DD-r2SCAN gives v$_{C}$-Mg$_{Si}$ in 4H-SiC (ground-state configuration in each charge state) (remark: not checked against measurements) a relaxation volume ΔV$_{rel}$ of the 0 charge state of 4.3 Å³, a strain derivative of the formation energy in charge state 0 under tensile biaxial strain in the (001) plane of -121 meV/%, a strain derivative of the defect formation energy for uniaxial stress along [100] (tensile strain positive), charge state 0, minimum over defect orientations of -60 meV/% and a dE_f/dε for uniaxial stress ∥ [100] (ε > 0 in tension, q = 0, max. over orientations) of -42 meV/%.
RPBE predicts that Y$_{Co}$ in CaF2-type CoSi$_{2}$ (remark: not checked against measurements) has a defect relaxation volume of 23.5 Å³, a lower bound over defect orientations of the formation energy change per unit tensile biaxial strain in the (001) plane of -215 meV/%, a (dE_f/dε_∥)_max over orientations, (001) biaxial strain, tension positive of -135 meV/%, a strain derivative of the defect formation energy for uniaxial stress along [100] (tensile strain positive), minimum over defect orientations of -90 meV/% and a dE_f/dε for uniaxial stress ∥ [100] (ε > 0 in tension, max. over orientations) of -42 meV/%.